Calculated properties

When Sr2AcN2Cl [P-3m1] is calculated with r2SCAN, of the electrons alone, at long wavelengths, the n is 2.308 and the birefringence is 0.171. We ran r2SCAN, of the electrons alone, at long wavelengths on WOBr3 [Immm] and found that its n is 2.405 and its birefringence is 0.658. When AlNaSi3O8 [Pc] is calculated with r2SCAN, of the electrons alone, at long wavelengths, the n is 1.520 and the birefringence is 0.008. In the lab, AlNaSi3O8 (albite, P-1) shows a refractive index of 1.529 (average) and a size of the birefringence of 0.008. We ran r2SCAN, of the electrons alone, at long wavelengths on ScTm3Te6 [C2/m] and found that its n is 2.964 and its birefringence is 0.200. We ran r2SCAN, of the electrons alone, at long wavelengths on Cs2Ga18Se19 [P-6] and found that its n is 2.238 and its birefringence is 0.620. We ran r2SCAN, of the electrons alone, at long wavelengths on Li2Na3IO6 [C2/m] and found that its n is 1.647 and its birefringence is 0.036. When OsTi3Na4O12 [Pc] is calculated with PBEsol, of the electrons alone, at long wavelengths, the n is 3.221 and the birefringence is 0.026. We ran r2SCAN, of the electrons alone, at long wavelengths on TiMgLi2O4 [I-4m2] and found that its n is 2.106 and its birefringence is 0.013. We ran r2SCAN, of the electrons alone on Cu2CdTiTe4 [P-42m] and found that its n is 2.810 and its birefringence is 0.129. We ran r2SCAN, of the electrons alone, at long wavelengths on Hg3(SCN)Cl2 [I4/mmm] and found that its n is 2.150 and its birefringence is 0.582. We ran r2SCAN, of the electrons alone, at long wavelengths on InNaCs2F6 [Fm-3m] and found that its n is 1.510 and its birefringence is 0.000. We ran r2SCAN, of the electrons alone, at long wavelengths on AgCa2LiP2 [Pnma] and found that its n is 3.010 and its birefringence is 0.026.